Simulation summary

Formula & Space group & Case & Method & Result \\
\hline
La2IrO5 & I4/m & +0.8% biaxial strain parallel to (100) & DFT-r2SCAN & c-axis lattice parameter 5.745 Å; calculated density 7.647 g/cm³; mean nearest-neighbour (NN) spacing 2.106 Å; smallest first-neighbour distance of iridium 1.929 Å; d_max from Ir to its first coordination shell 1.936 Å; lattice strain perpendicular to the (100) planes -0.601 % \\
Hf6WSi & Pm-3 & - & DFT-HSE06 & bulk modulus B0 115 GPa \\